First-principles data

rev-vdW-DF2 gives PH3 adsorbed on Si-terminated IrSi(011) (axes b < a < c) a d_min(P–Ir), adsorbate P to surface Ir of 2.26 Å and a maximum P-H bond length within the adsorbate of 1.43 Å.

rev-vdW-DF2 predicts that adsorbed PF₃ on Ir(111) with preadsorbed CO at 5.6 per nm² (1.61 nm² cell) has a d_min(P–Ir), adsorbate P to surface Ir of 2.16 Å and an intramolecular F–P bond length of the adsorbed species of 1.57 Å.